Computed values

Crystal; Symmetry; Method; Result
monoclinic YCuSnSe₃; P2₁/m; r2SCAN+rVV10; "energy above hull 50 meV/atom; cohesive energy 4.41 eV/atom; density 5.81 g/cm³; formation energy with spin-orbit coupling -1.064 eV/atom"
orthorhombic NaCuThS₃; Cmcm; DFT (r2SCAN); distance to the next valence band 0.00 eV
monoclinic NaCa₂YCl₈; P2/m; r2SCAN+rVV10; "electron mass (at 18° from [10−1]) 2.1 m_e; electron mass (along b) 3.7 m_e; electron mass (at 21° from [101]) 5.5 m_e"
triclinic C₁₄H₁₄N₄O₃; P1̄; r2SCAN+rVV10; "electrons per atom (filled shells, N 2p) 2.8; band centre from the valence band top (filled shells, N 2p) -6.09 eV"
cubic Ta₃Ni₂Si; Fd3̄m; DFT (r2SCAN); "quadrupole coupling size (Ni) 3.32 MHz; highest NQR line (Ni) 1.66 MHz; field gradient Vzz (Si) 0.62 ×10²¹ V/m²; field gradient's asymmetry (Si) 0.00"
rhombohedral SrNi₂IrGa₄; R3̄m; DFT (r2SCAN); "electrons per atom (filled shells, Ga 4p) 2.4; band centre from the Fermi level (filled shells, Ga 4p) -3.52 eV"
Ca2PdGa12; P4/mmm; DFT (r2SCAN); "interband ε2 (0.5 eV) 46; interband ε2 (0.75 eV) 44; interband ε2 (1 eV) 36; interband ε2 (1.25 eV) 30; interband ε2 (1.5 eV) 29; interband ε2 (2 eV) 31"
triclinic K₄ZnW₃O₁₂; P1̄; r2SCAN shifted to the HSE06 gap; "refractive index at 589 nm (at 50° from a) 1.75; refractive index at 589 nm (at 15° from c) 1.76; refractive index at 589 nm (at 35° from b) 1.77"
C6H4FeN3O4S; P-1; r2SCAN+rVV10; "elastic constant (C44) 2.7 GPa; elastic constant (C55) 5.5 GPa; elastic constant (C66) 6.1 GPa; elastic constant (C14) 0.0 GPa; elastic constant (C15) -0.9 GPa; elastic constant (C16) 3.6 GPa"
trigonal Pd₂PuO₆; P3̄1m; DFT (r2SCAN); volume 12.2 Å³/atom
tetragonal MgSc₄Se₅; I4/m; DFT (r2SCAN); "colour CIELAB (L*) 56; colour CIELAB (a*) 35; colour CIELAB (b*) 38; colour CIELAB (C*) 52"
tetragonal MgZr₄Pd; P4/mmm; DFT (r2SCAN); "shear modulus 30.6 GPa; Young's modulus 81.8 GPa; Poisson ratio 0.33; density 6.36 g/cm³; hydrostatic bulk modulus 72.7 GPa; universal anisotropy index 8.5"